Simulation summary

Within r2SCAN, Ga2AsSb in Pmm2 is found to have a lowest zone-centre optic mode frequency (negative when imaginary) of 49.14 1/cm, a Tr(κ_L)/3 at 300 K of 18.81 W m-1 K-1 and a mean phonon thermal conductivity κ_ph at 300 K, excluding phonon-isotope scattering of 19.16 W m-1 K-1.

SrPtCu in P-6m2 was studied in PET-OMAD-S (machine-learned potential), where its ΔH_f equals -0.42 eV/atom.